Calculated properties

GaN, gallium-site chromium, charge +1, spin 1, about C3v symmetry, nucleus: Ga with 4 N at 1.94 to 1.99 Å, 3.2 Å from the atom with the most spin, mean of 3 alike | PBEsol on HSE06 geometries | ⁶⁹Ga nuclear quadrupole coupling eQV_zz/h: 13.7 MHz | spin-up minus spin-down electron count in the atom's Voronoi cell: 0.008 electrons